Within DFT-r2SCAN, Nb4B (space group Cmcm) is found to have a formation energy of -0.32 eV per atom.
GaTi4B6 (space group Cmmm) was studied in DFT-r2SCAN, where its formation energy equals -0.95 eV per atom.
Within r2SCAN+rVV10, SnAuBO4 (space group P2_1/c) is found to have a formation energy of -1.68 eV per atom.
Ta9B19N25 (space group P3) was studied in DFT-r2SCAN, where its formation energy equals -1.07 eV per atom.
Within r2SCAN+U, cobalt metaborate (space group Cc) is found to have a formation energy of -2.25 eV per atom.
Within DFT-r2SCAN, AlCeBO5 (space group P2_1/c) is found to have a formation energy of -3.19 eV per atom.
Within r2SCAN+rVV10, Zn3Sb2P4 (space group Pna2_1) is found to have a formation energy of -0.17 eV per atom.
Within DFT-r2SCAN, B3NO6 (space group P1) is found to have a formation energy of -1.89 eV per atom.
PtPd2Co2Fe (space group Amm2) was studied in DFT-r2SCAN, where its formation energy equals -0.09 eV per atom.
perovskite lanthanum indate was studied in DFT-HSE06, where its formation energy equals -2.60 eV per atom.
Within r2SCANh, beta-boron oxide (space group Cmc2_1) is found to have a formation energy of -2.56 eV per atom. Experiment gives B2O3 (hexagonal, P3121) a formation enthalpy of -1273.5 kJ/mol (298 K).
Hf3W2Tc4Zn (space group R3m) was studied in DFT-r2SCAN, where its formation energy equals -0.23 eV per atom.
Within DFT-r2SCAN, ordered Ba1.5Sr0.5CuSe2 (space group P-1) is found to have a formation energy of -1.85 eV per atom.
Within r2SCAN+U, TiO (space group R-3) is found to have a formation energy of -2.59 eV per atom. In the lab, TiO (phase not stated) shows a formation enthalpy of -519.7 kJ/mol (298 K).
Within r2SCAN+U+rVV10, NiBi2O5 (space group C2/c) is found to have a formation energy of -1.17 eV per atom.
Within r2SCAN+U, copper stannate (space group Cc) is found to have a formation energy of -1.41 eV per atom.